Q: What does DFT (PBEsol) give for Sr substituting for Ba in BaAg2BiAs (space group P4/nmm) (1 in 8)?
A: The D(E) averaged from about 0.4 eV below to about 0.4 eV above E$_F$ is 0.265 states/eV per atom.

Q: What does DFT (r2SCAN) give for TiZr$_2$N (space group C2/m)?
A: The D(E) averaged from about 0.4 eV below to about 0.4 eV above E$_F$ is 0.677 states/eV per atom.

Task: estimate the r2SCAN+SOC result for a neutral S interstitial in CaLa5S8 (space group I-4) (28-atom cell).
Answer: D(E) averaged from about 0.4 eV below to about 0.4 eV above E$_F$ 0.030 states/eV per atom

Task: estimate the SG4 result for an Ag substitutional on Ca in Ca$_2$Ir$_3$O$_8$ (space group R$\bar{3}$m) (on 1 of 4 sublattice sites).
Answer: D(E) averaged from about 0.4 eV below to about 0.4 eV above E$_F$ 0.610 states/eV per atom

Q: What does hybrid DFT (HSE06) give for an Y substitutional on Pt in Ti$_3$Pt (space group Pm$\bar{3}$n) (doped with 12.5% yttrium)?
A: The D(E) averaged from about 0.4 eV below to about 0.4 eV above E$_F$ is 0.730 states/eV per atom.

Task: estimate the DFT (PBEsol) result for Pu2Pt (space group Pnma).
Answer: D(E) averaged from about 0.4 eV below to about 0.4 eV above E$_F$ 3.400 states/eV per atom, spin polarization P close to the Fermi level 81.07 % and max. atomic spin moment m$_s$ 5.039 Bohr magnetons

Task: estimate the hybrid DFT (HSE06) result for TiVC (space group I4$_1$md).
Answer: D(E) averaged from about 0.4 eV below to about 0.4 eV above E$_F$ 0.412 states/eV per atom

Task: estimate the hybrid DFT (HSE06) result for a neutral Ag-on-Ca antisite in Ca2AgGa6Sn (space group P-4m2) (30-atom cell).
Answer: D(E) averaged from about 0.4 eV below to about 0.4 eV above E$_F$ 0.200 states/eV per atom

Task: estimate the DFT-LDA result for a C substitutional on O (5-fold site) in Ti$_4$O$_5$ (space group I4/m) (doped with 20% carbon).
Answer: D(E) averaged from about 0.4 eV below to about 0.4 eV above E$_F$ 0.351 states/eV per atom

Q: What does DFT (r2SCAN) give for a neutral N antisite on the C site (next to 3 Hf and 3 Ta) in Hf$_2$TaC$_2$N (space group P3m1) (54-site supercell)?
A: The D(E) averaged from about 0.4 eV below to about 0.4 eV above E$_F$ is 0.252 states/eV per atom.

Task: estimate the hybrid DFT (HSE06) result for a Mn substitutional on Mo in MoPt$_3$ (space group P4/mmm) (on 1 of 9 sublattice sites).
Answer: D(E) averaged from about 0.4 eV below to about 0.4 eV above E$_F$ 0.554 states/eV per atom, spin polarization P close to the Fermi level 1.67 %, net μ$_{spin}$ per cell 4.232 Bohr magnetons and max. atomic spin moment m$_s$ 4.293 Bohr magnetons

Task: estimate the DFT (r2SCAN) result for Pd$_3$NiGe$_8$ (space group C2).
Answer: D(E) averaged from about 0.4 eV below to about 0.4 eV above E$_F$ 0.344 states/eV per atom